Simulation summary

hybrid DFT (HSE06) run on GeNb2C2Sn (I-4m2) finished: average volume per atom = 17.4 Å³/atom
rev-vdW-DF2 run on sulfur (P3_221), uniaxial strain ε = +1.5% along [0001] (remark: doubtful: it relaxed to a cell whose proportions differ from the given one's by over 8%) finished: strain energy Es = 2.016 meV per atom, tension-positive uniaxial stress = 1.812 GPa
r2SCAN+D3(BJ) run on Zr3S4Te2 (P-3m1) finished: ρ = 4.785 g/cm3, average nearest-neighbour interatomic distance = 2.637 Å, a = 3.763 Å, mean first-shell distance ⟨R⟩ for the Zr site = 2.564 Å
rev-vdW-DF2 run on TlOBr (Pmmn) finished: bulk elastic modulus = 29 GPa
rev-vdW-DF2 run on Sn2GeS6 (R-3), at 1 GPa finished: average volume per atom = 21.2 Å³/atom
vdW-DF-cx run on Nb7Ru (I4/mmm) finished: formation energy = -0.13 eV atom⁻¹
DFT (r2SCAN) run on Cd7S5SeTe (R3m), at 1.5 GPa finished: electronic DOS in a window of about ±0.4 eV centered on the Fermi energy = 0.089 states/eV per atom
DFT (r2SCAN) run on MgCd2ZnTe4 (P-42m) (remark: without LO-TO splitting) finished: highest Γ-point phonon frequency = 255 1/cm
r2SCAN+rVV10 run on molybdenum chromium ruthenium nitride Mo2CrRuN4 (P3m1), P3m1-type order, 9% pairs of dissimilar atoms finished: average volume per atom = 9.6 Å³/atom
DFT (r2SCAN) run on sodium indium chromium oxide NaInCr2O8 (C2/m) finished: formation energy = -1.84 eV atom⁻¹
rSCAN run on intermetallic Co3Al2 (P4/mmm) finished: magnetic moment per atom = 0.50 μ_B/atom
rSCAN run on InGa3PSb3 (Amm2) (remark: doubtful: the gap is so narrow that the bands may be inverted) finished: hole effective mass (harmonic mean over directions) = 0.068 m_0
DFT (LDA) run on tantalum niobium selenide TaNbSe (P4mm), P4mm-type order, 54% pairs of dissimilar atoms finished: electronic DOS in a window of about ±0.4 eV centered on the Fermi energy = 0.608 states/eV per atom
DFT (r2SCAN) run on AgIn2AsS4 (Pmn2_1) finished: formation energy = -0.30 eV atom⁻¹
DFT (r2SCAN) run on InGa6P5As2 (R3m) finished: hole effective mass (harmonic mean over directions) = 0.281 m_0
DFT (r2SCAN) run on hafnium tungsten titanium silicide HfWTi2Si4 (Pmm2) finished: average volume per atom = 15.4 Å³/atom
PBEsol+D3 run on alpha-copper gallium oxide, applied [1-100]–[0001] shear of +1.12% finished: conduction-band effective mass = 0.44 m_0
MACE-MPA-0 (machine-learned potential) run on vanadium tungsten boride VWB4 (Pmma) finished: bulk elastic modulus = 298 GPa
optPBE-vdW run on intermetallic TiNbPd8 (P4/m) finished: electronic DOS in a window of about ±0.2 eV centered on the Fermi energy = 0.890 states/eV per atom
DFT-PBEsol run on intermetallic Ru5RhPt2 (P3m1) finished: formation energy = 0.00 eV atom⁻¹
HSE06+D3 run on C20H16Br2 (P-1) finished: computed minimum direct band gap = 4.337 eV, hole effective mass (harmonic mean over directions) = 6.305 m_0
r2SCAN+SOC run on Au8Zn2Cd (C2/m) finished: electronic DOS in a window of about ±0.4 eV centered on the Fermi energy = 0.255 states/eV per atom
hybrid DFT (HSE06) run on pyrochlore calcium pyrotantalate, (001) biaxial strain, ε = +2% finished: computed bandgap = 3.68 eV
TASK run on AgSb2PSe2 (I-4m2) finished: electronic DOS in a window of about ±0.2 eV centered on the Fermi energy = 0.342 states/eV per atom
DFT-PBEsol run on Y5CSe4 (I4/m) finished: electronic DOS in a window of about ±0.2 eV centered on the Fermi energy = 0.432 states/eV per atom
DFT (r2SCAN) run on gallium scandium nitride GaSc2N3 (Cmcm) finished: maximum first-shell bond length around gallium = 2.254 Å
DFT-PBEsol run on intermetallic Pt12Ag3Sn (P4/mmm), at the lattice parameters of Ni12Ag3Sn finished: electronic DOS in a window of about ±0.4 eV centered on the Fermi energy = 0.554 states/eV per atom
r2SCAN+D3(BJ) run on C3ClN (P2_1/m) finished: average volume per atom = 17.1 Å³/atom
optB86b-vdW run on PtPdCuGa (P4mm) finished: electronic DOS in a window of about ±0.2 eV centered on the Fermi energy = 0.278 states/eV per atom, Fermi velocity averaged over the Fermi surface = 8.426 10⁵ m/s
optB88-vdW run on Pb2Ti4O9F2 (C2/m), +2% biaxial strain in (010), no Poisson relaxation finished: conduction-band effective mass = 1.56 m_0
PET-OMAD-S (machine-learned potential) run on magnesium cadmium tin selenide MgCd2Sn2Se5 (R-3m), R-3m-type order, 40% pairs of dissimilar atoms finished: average volume per atom = 23.5 Å³/atom
PET-OMat-S (machine-learned potential) run on tungsten selenide W3Se4 (P6_3/m) finished: formation energy = -0.11 eV atom⁻¹